Simulation summary

compound, space group, theory, result
Sr3Rh4Sb4, I-43m, r2SCAN, magnetisation 0.082 T; spin polarisation at Fermi level 36 %
Hf3Co, Imm2, r2SCAN, magnetisation 0.10 T; spin polarisation at Fermi level 47 %
Co3OF5, Amm2, r²SCAN+U, magnetisation 0.11 T
Ba5Ag2Bi, I4/mcm, r2SCAN, magnetisation 0.012 T; spin polarisation at Fermi level 5 %
Na3MnCr3S8, R-3m, r2SCAN, magnetisation 0.50 T
NiPd2Pt6, C2/m, r2SCAN, magnetisation 0.28 T; spin polarisation at Fermi level -17 %
GdYb3V4O16, C222, r2SCAN, magnetisation 0.37 T
Mn3Sb(PO4)6, R3, r²SCAN+U, magnetisation 0.056 T; spin polarisation at Fermi level 94 %